DFT results

| compound | symmetry | system | functional | remark | result |
|---|---|---|---|---|---|
| RhBi2 intermetallic | P-1, no. 2 | neutral interstitial oxygen atom (O_i), supercell of 24 atoms | optB88-vdW | - | density of electronic states g(E) within roughly 0.4 eV on either side of the Fermi level 0.420 states/eV per atom |
| PbGe2F6 | C2/m, no. 12 | neutral native lead interstitial (Pb_i), supercell of 36 atoms | DSH | doubtful | computed maximum gap around the Fermi energy 2.362 eV |
| Co2AlGe (cobalt aluminum germanide) | P4/mmm, no. 123 | substitutional indium impurity at the germanium site (In_Ge), 1 of 8 replaced | OFR2 | doubtful: it includes the strain energy of another functional's geometry | energy of substitution 0.1 eV |
| SrCa5O6 | C2/m | (010) surface, 15.4 Å film | HSE06 | - | computed band gap 3.3 eV |